DFT results

DFT (PBEsol) predicts that a Fe-on-Al substitution (FeAl) in ordered Hf0.5Zr0.5In0.5Al0.5 (P4mm, #99) (1 in 8) has a substitution energy of 0.84 eV.
rVV10 gives Rh substituting for Si (site 2 of 2) in SiSe2 (P21/c) (1 in 8) a substitution energy of 1.49 eV.
SevenNet-0 (machine-learned potential) gives a Hf-on-Ta substitution (HfTa) in TaTi2Sb (P42/mmc, #131) (1 in 8) a substitution energy of -0.15 eV.
PET-MAD-S 1.6+D3(BJ) (machine-learned potential) predicts that a Cd-on-Sc substitution (CdSc) (site 3 of 4) in InSc4YN6 (P3m1, #156) (1 in 12) has a substitution energy of 5.71 eV.